EuGeN2 [No. 156] was studied in SCAN (remark: doubtful), where its DOS within ~0.2 eV of E_F equals 0.804 states/eV per atom and its spin polarization near the Fermi level equals 90.00 %.
Within WC, rock-salt SnSb is found to have a DOS within ~0.2 eV of E_F of 0.467 states/eV per atom and an avg. Fermi velocity v_F of 13.29 10⁵ m/s.
AlPtCoTi [No. 47] (-2.4% biaxial strain in the (001) plane) was studied in GGA-PBEsol, where its DOS within ~0.2 eV of E_F equals 0.798 states/eV per atom, its avg. Fermi velocity v_F equals 3.100 10⁵ m/s, its spin polarization near the Fermi level equals 18.27 % and its maximum site-projected spin moment equals 0.774 μB.
NbWC [No. 156] (on the lattice of TaNbC) was studied in GGA-PBEsol, where its DOS within ~0.2 eV of E_F equals 0.383 states/eV per atom, its avg. Fermi velocity v_F equals 6.144 10⁵ m/s, its ħω_p (directional average) equals 5.504 eV, its intraband plasma frequency ω_p (E ∥ ab) equals 5.338 eV, its bulk resistivity × MFP, directional mean equals 10.79 10⁻¹⁶ Ω m² and its (ρλ)_ab equals 11.39 10⁻¹⁶ Ω m².
Within GGA-PBE, WN [No. 194] (-1.5% biaxial strain in the (0001) plane) is found to have a DOS within ~0.2 eV of E_F of 0.319 states/eV per atom, a strain energy of 11.94 meV/atom and a mean in-plane stress σ_∥ (positive = tensile) of -12.51 GPa.
AlNi3 [No. 225] (at 12 GPa) was studied in GGA-PBEsol, where its DOS within ~0.2 eV of E_F equals 0.666 states/eV per atom and its avg. Fermi velocity v_F equals 3.235 10⁵ m/s.
Within optB88-vdW, B2 MoTa is found to have a DOS within ~0.2 eV of E_F of 0.608 states/eV per atom.
Within r²SCAN, Pd2LaSb2 [No. 129] (+0.5% biaxial strain in the (100) plane) is found to have a DOS within ~0.2 eV of E_F of 0.356 states/eV per atom, a strain energy of 0.424 meV/atom and a mean in-plane stress σ_∥ (positive = tensile) of 0.481 GPa.
GaLiCs2I6 [No. 123] was studied in GGA-PBE, where its DOS within ~0.2 eV of E_F equals 0.258 states/eV per atom.
Ti2YLaO6 [No. 123] (on the lattice of LaYSc2O6) was studied in GGA-PBEsol, where its DOS within ~0.2 eV of E_F equals 0.460 states/eV per atom.
CoTi [No. 187] was studied in GGA-PBE, where its DOS within ~0.2 eV of E_F equals 1.400 states/eV per atom and its avg. Fermi velocity v_F equals 2.149 10⁵ m/s.
Within GGA-PBEsol, Sn3Mg [No. 194] (remark: doubtful: the k-mesh, or the interpolation on it, may be too coarse) is found to have a DOS within ~0.2 eV of E_F of 0.541 states/eV per atom.
Within PW91, AgAsSe2 [No. 166] (at 2 GPa) is found to have a DOS within ~0.2 eV of E_F of 0.122 states/eV per atom.
TaMoCo2 [Cmmm] was studied in DFT-LDA, where its DOS within ~0.2 eV of E_F equals 0.909 states/eV per atom and its avg. Fermi velocity v_F equals 4.050 10⁵ m/s.
Pt2Si [P63/mmc] (at 3 GPa) was studied in GGA-PBE, where its DOS within ~0.2 eV of E_F equals 0.403 states/eV per atom.
Sr2AgCBr [No. 123] was studied in GGA-PBEsol, where its DOS within ~0.2 eV of E_F equals 0.304 states/eV per atom.
Within GGA-PBE, Cr3Ge [Pm-3n] (-2% uniaxial strain along [110]) is found to have a DOS within ~0.2 eV of E_F of 0.777 states/eV per atom, a strain energy of 5.093 meV/atom and a uniaxial tensile stress (negative in compression) of -6.854 GPa.
AlCo2La2As [No. 99] was studied in GGA-PBEsol, where its DOS within ~0.2 eV of E_F equals 0.671 states/eV per atom, its spin polarization near the Fermi level equals 22.37 % and its maximum site-projected spin moment equals 0.584 μB.
PdCoFe [No. 156] (+2% uniaxial strain along [0001]) was studied in revTPSS, where its DOS within ~0.2 eV of E_F equals 1.123 states/eV per atom, its avg. Fermi velocity v_F equals 2.562 10⁵ m/s, its spin polarization near the Fermi level equals -72.47 % and its maximum site-projected spin moment equals 2.760 μB.
Ti3NbC2Si2 [No. 25] was studied in GGA-PBEsol, where its DOS within ~0.2 eV of E_F equals 0.656 states/eV per atom.
Within GGA-PBE, CrB-type SrSi (+2.4% biaxial strain in the (100) plane) is found to have a DOS within ~0.2 eV of E_F of 0.375 states/eV per atom, a strain energy of 7.982 meV/atom and a mean in-plane stress σ_∥ (positive = tensile) of 1.831 GPa.
zinc-blende FeN (+2.4% biaxial strain in the (001) plane, other dimensions held) was studied in GGA-PBE, where its DOS within ~0.2 eV of E_F equals 0.706 states/eV per atom, its avg. Fermi velocity v_F equals 3.413 10⁵ m/s, its strain energy equals 18.39 meV/atom and its mean in-plane stress σ_∥ (positive = tensile) equals 12.39 GPa.
TiMo [C2/m] (+0.75% uniaxial strain along [001]) was studied in BLYP, where its DOS within ~0.2 eV of E_F equals 1.335 states/eV per atom.
Within TPSS, β-AlLi is found to have a DOS within ~0.2 eV of E_F of 0.162 states/eV per atom and an avg. Fermi velocity v_F of 5.545 10⁵ m/s.